Simulation summary

Hf-site Al at the (011) head-to-tail 90° domain boundary in ferroelectric Pca21 HfO$_2$, a twin that exchanges b and c, by the operation (a,c,b), charge -1, defect at (0.5, 0.5, 0) of the non-polar parent's cell, one defect per 74 Å² of wall / r2SCAN on r2SCAN+rVV10 geometries (remark: not checked against measurements; the two domains differ here, though by symmetry they shouldn't; the periodic cell distorts the wall's potential step; uncorrected for its images' field, which can attract the wall) / magnitude of the defect energy difference between the two domains 0.041 eV